formula	case	method	remark	initial-state O 1s core-level binding energy shift relative to the O average in the defect-free film [eV]	initial-state ΔBE(O 1s) vs. the same atom without the defect [eV]
low-density amorphous InGaZnO4 (5.53 g/cm³)	O atom (neighbours Ga at 1.84 Å (which has 4 O), Ga at 1.88 Å (4 O), Zn at 1.99 Å (4 O); 2.56 Å from the defect) at an O vacancy holding one H (charge +1; as H on metal; the missing O was bonded to 1 In, 1 Ga and 1 Zn; nearest metals Zn at 1.9 Å, In at 2.1 Å, Ga at 2.7 Å, Zn at 3.4 Å and Zn at 3.4 Å)	r2SCAN meta-GGA	not checked against measurements; a learned potential made the glass; includes a lasting rearrangement of the glass; without the cell's charged background, about 0.2 eV higher per unit of positive charge; with the core hole its sign may differ	0.93	0.40